{"formula": "monoclinic Pb2SnO6", "sg": "C2/c, no. 15", "xc": "r2SCAN meta-GGA", "crystallographic density Dx [g cm⁻³]": 8.87, "ΔE vs. competing phases [meV per atom]": 129, "E_coh [eV/atom]": 4.02}
{"formula": "Y2Cu2Zn", "sg": "Immm", "xc": "DFT (PBEsol)", "crystallographic density Dx [g cm⁻³]": 6.49, "ΔE vs. competing phases [meV per atom]": 18, "density of states at the Fermi level [per eV per atom]": 0.96}
{"formula": "monoclinic Ba2GeSe4", "sg": "P2_1/m, no. 11", "xc": "r2SCAN+rVV10", "crystallographic density Dx [g cm⁻³]": 5.11, "ΔE vs. competing phases [meV per atom]": -46, "E_coh [eV/atom]": 4.35}
{"formula": "orthorhombic Ca4Ag3Zn", "sg": "Pmm2, no. 25", "xc": "r2SCAN meta-GGA", "crystallographic density Dx [g cm⁻³]": 4.28, "ΔE vs. competing phases [meV per atom]": 6, "E_coh [eV/atom]": 2.59, "density of states at the Fermi level [per eV per atom]": 0.55}
{"formula": "tetragonal ZnBeTe2", "sg": "P-4m2, no. 115", "xc": "r2SCAN+rVV10", "crystallographic density Dx [g cm⁻³]": 5.43, "ΔE vs. competing phases [meV per atom]": 18, "E_coh [eV/atom]": 3.12}
{"formula": "orthorhombic TlBi3O4Cl2", "sg": "Amm2, no. 38", "xc": "r2SCAN+rVV10", "crystallographic density Dx [g cm⁻³]": 8.21, "ΔE vs. competing phases [meV per atom]": 0, "E_coh [eV/atom]": 3.78}
{"formula": "monoclinic Pb4SCl6", "sg": "Cm, no. 8", "xc": "r2SCAN+rVV10", "crystallographic density Dx [g cm⁻³]": 6.09, "ΔE vs. competing phases [meV per atom]": 24, "E_coh [eV/atom]": 3.42, "lab value": "Pb4SCl6 (orthorhombic): density 6.08 g/cm³ (directly measured density)"}
{"formula": "rhombohedral In32As32F", "sg": "R3m, no. 160", "case": "spin-restricted", "xc": "r2SCAN meta-GGA", "crystallographic density Dx [g cm⁻³]": 6.69, "E_coh [eV/atom]": 2.80, "density of states at the Fermi level [per eV per atom]": 0.403}